Calculated properties

compound, system, theory, remark, result
Zr–O cleavage reaction Zr(OSiH3)2(OH)–OSiH3 + HF + H3O⁺ in water (zirconium silicate cluster model), "reactants plus 3 explicit H2O, preformed etchant complex conc. 1 M, incoming group attaches to the metal first", r²SCAN-D4/SMD//B3LYP-D4, "this method missed its lab check; the metal has fewer neighbors than in many solids, so may react far more easily than its film; the metal may hold too few waters; ωB97M-V's barriers on metals are below measured ones; forms with a further bridge, which can be much lower, were left out", "free energy of activation ΔG_act (25 °C, max. rise from reactants or any prior minimum) 34.3 kJ mol⁻¹; base-10 logarithm of the per-bond Eyring rate in s⁻¹ at 25 °C and a pre-associated etchant concentration of 1 mol L⁻¹ 6.8"
aqueous oxidation of the Si-As bond of SiH2(OH)-AsH2 (a cluster model of arsenic-doped silicon) by H2SO5, "3 extra waters included explicitly, relative to the preassociated etchant at 1 M, multistep oxidation path", LC-ωPBE-D3(BJ)/SMD//B3LYP-D4, "this method missed its lab check; B3LYP-D4 and ωB97M-V disagree, so the saddle may be misplaced", "free energy of activation ΔG_act (25 °C, max. rise from reactants or any prior minimum) 99.9 kJ mol⁻¹; base-10 logarithm of the per-bond Eyring rate in s⁻¹ at 25 °C and a pre-associated etchant concentration of 1 mol L⁻¹ -4.7"
"breaking of the Si-O bond in a cluster model of SiO2, Si(OH)3-OSiH3, on reaction with H3PO4 in the aqueous phase", "2 added explicit waters, c(etchant) = 1 mol/L, along the associative path", ωB97M-V/SMD//B3LYP-D4, this method missed its lab check, "free energy of activation ΔG_act (25 °C, max. rise from reactants or any prior minimum) 64.4 kJ mol⁻¹; log10 of the reaction rate per bond in 1/s from the Eyring equation at 25 °C with 1 M etchant 1.5; Eyring log(k_2/M⁻¹ s⁻¹) per bond at 25 °C and infinite dilution 1.5"
aqueous-phase reaction of F⁻ with SiF3-Si(OH)3 (Si cluster model) that breaks the Si-Si bond, "microsolvated by 3 extra waters, 1 mol/L etchant, associative route, not the most favorable path found", ωB97M-V/C-PCM//B3LYP-D4, "this method missed its lab check; rough, as a constrained structure stands in for a saddle", "free energy of activation ΔG_act (25 °C, max. rise from reactants or any prior minimum) 93.4 kJ mol⁻¹"
oxidation of the Si-Ge bond in the SiGe cluster model Si(GeH3)(SiH3)(OH)-GeH3 by aqueous peracetic acid, "1 M etchant plus 3 more explicit water molecules, one-step oxidation channel, not the lowest channel identified", r²SCAN-D4/SMD//B3LYP-D4, this method missed its lab check; a structure keeps a stray imaginary mode; ωB97M-V's barriers for Ge and SiGe are far above those from measured etch rates, "free energy of activation ΔG_act (25 °C, max. rise from reactants or any prior minimum) 52.3 kJ mol⁻¹"
Si–N bond cleavage by H3PO4 together with H3O⁺ in the silicon nitride cluster model Si(NHSiH3)2(OH)-NHSiH3 in aqueous solution, "3 additional explicit water molecules, 1 M preassociated etchant, alternative associative pathway, not the lowest path found", ωB97M-V/SMD//B3LYP-D4, this method missed its lab check; ωB97M-V's Si-N barriers are far below those from measured etch rates, "free energy of activation ΔG_act (25 °C, max. rise from reactants or any prior minimum) 48.2 kJ mol⁻¹"
"breaking of the Zr-O bond in a cluster model of ZrO2, Zr(OH)3-OZr(OH)3, on reaction with H3PO4 in the aqueous phase", "2 extra explicit H2O, [etchant] = 1 M, incoming ligand coordinates to the metal first", LC-ωPBE-D3(BJ)/SMD//B3LYP-D4, "this method missed its lab check; another path, with a much lower barrier, may be taken instead; the metal has fewer neighbors than in many solids, so may react far more easily than its film; the metal may hold too few waters; ωB97M-V's barriers on metals are below measured ones; forms with a further bridge, which can be much lower, were left out", "free energy of activation ΔG_act (25 °C, max. rise from reactants or any prior minimum) 48.4 kJ mol⁻¹; log10 of the reaction rate per bond in 1/s from the Eyring equation at 25 °C with 1 M etchant 4.3"
the aqueous cleavage of the Si-Si bond of SiH(SiH3)F-SiH3 (a cluster model of silicon) by acid hydrolysis with H3O⁺, "3 further explicit waters, etchant at 1 mol/L, associative path", DLPNO-CCSD(T)/CBS//B3LYP-D4 plus ωB97M-V/SMD solvation, "this method missed its lab check; probably too high, as the hydronium must stay beside the bond", "free energy of activation ΔG_act (25 °C, max. rise from reactants or any prior minimum) 174.8 kJ mol⁻¹; log10 of the reaction rate per bond in 1/s from the Eyring equation at 25 °C with 1 M etchant -17.8"
hydrolytic cleavage of the aluminum–nitrogen bond of the AlN model compound Al(OH)F(H2O)-NHAl(OH)2(H2O) by H2O in an aqueous medium, "hydrolysis pathway, in pure water, 3 extra water molecules treated explicitly", ωB97M-V/SMD//B3LYP-D4, "this method missed its lab check; the metal has fewer neighbors than in many solids, so may react far more easily than its film; the metal may hold too few waters; ωB97M-V's barriers on metals are below measured ones; forms with a further bridge, which can be much lower, were left out", "free energy of activation ΔG_act (25 °C, max. rise from reactants or any prior minimum) 53.4 kJ mol⁻¹; log10(k_Eyring/s⁻¹) per bond at 25 °C in pure water 3.4"
B(NH2)(OH)–NHB(NH2)2 cluster model of boron nitride with its B–N bond cleaved by H3PO4 in aqueous solution, "3 added explicit waters, c(etchant) = 1 mol/L, along the associative path", LC-ωPBE-D3(BJ)/SMD//B3LYP-D4, "this method missed its lab check; probably overstates the barrier, as another protonated group would leave first", "free energy of activation ΔG_act (25 °C, max. rise from reactants or any prior minimum) 54.3 kJ mol⁻¹; log10 of the reaction rate per bond in 1/s from the Eyring equation at 25 °C with 1 M etchant 3.3"
the aqueous cleavage of the Si-O bond of Si(OH)2F-OSiH3 (a cluster model of SiO2) by HF, "6 further explicit waters, etchant at 1 mol/L, associative path", LC-ωPBE-D3(BJ)/SMD//B3LYP-D4, this method missed its lab check, "free energy of activation ΔG_act (25 °C, max. rise from reactants or any prior minimum) 42.4 kJ mol⁻¹; log10 of the reaction rate per bond in 1/s from the Eyring equation at 25 °C with 1 M etchant 5.4"
aqueous cleavage of the Si-As bond of SiH2(OH)-AsH2 (a cluster model of arsenic-doped silicon) by F⁻ with NH4⁺, "reactants plus 3 explicit H2O, preformed etchant complex conc. 1 M, associative mechanism", r²SCAN-D4/SMD//B3LYP-D4, this method missed its lab check, "free energy of activation ΔG_act (25 °C, max. rise from reactants or any prior minimum) 38.5 kJ mol⁻¹; base-10 logarithm of the per-bond Eyring rate in s⁻¹ at 25 °C and a pre-associated etchant concentration of 1 mol L⁻¹ 6.0"
hydrolytic cleavage of the tungsten–oxygen bond of the WO3 model compound WO2(OH)-OWO2OH by H2O in an aqueous medium, "hydrolysis pathway, in pure water, 2 extra water molecules treated explicitly", PBE0-D3(BJ)/SMD//B3LYP-D4, "this method missed its lab check; rough, as its top isn't a saddle; the metal has fewer neighbors than in many solids, so may react far more easily than its film; the metal may hold too few waters; ωB97M-V's barriers on metals are below measured ones; forms with a further bridge, which can be much lower, were left out", "free energy of activation ΔG_act (25 °C, max. rise from reactants or any prior minimum) 23.6 kJ mol⁻¹; log10(k_Eyring/s⁻¹) per bond at 25 °C in pure water 8.7"
the aqueous cleavage of the Si-Si bond of Si(SiH3)F2-SiH3 (a cluster model of silicon) by OH⁻, "4 further explicit waters, etchant at 1 mol/L, associative path", PBE0-D3(BJ)/SMD//B3LYP-D4, this method missed its lab check, "free energy of activation ΔG_act (25 °C, max. rise from reactants or any prior minimum) 42.1 kJ mol⁻¹; log10 of the reaction rate per bond in 1/s from the Eyring equation at 25 °C with 1 M etchant 5.4"
OH⁻-mediated Ga–N bond scission in the GaN model cluster Ga(OH)F(H2O)-NHGa(OH)2(H2O) in water, "3 more waters included explicitly, 1 mol dm⁻³ etchant, proceeds by hydrolysis", PBE0-D3(BJ)/SMD//B3LYP-D4, "this method missed its lab check; the metal has fewer neighbors than in many solids, so may react far more easily than its film; the metal may hold too few waters; ωB97M-V's barriers on metals are below measured ones; forms with a further bridge, which can be much lower, were left out", "free energy of activation ΔG_act (25 °C, max. rise from reactants or any prior minimum) 56.3 kJ mol⁻¹; log10 of the reaction rate per bond in 1/s from the Eyring equation at 25 °C with 1 M etchant 2.9"
"breaking of the Si-O bond in a cluster model of SiO2, SiF3-OSiH3, on reaction with H3PO4 in the aqueous phase", "microsolvated by 2 extra waters, 1 mol/L etchant, associative route, not the most favorable path found", r²SCAN-D4/SMD//B3LYP-D4, this method missed its lab check, "free energy of activation ΔG_act (25 °C, max. rise from reactants or any prior minimum) 49.0 kJ mol⁻¹"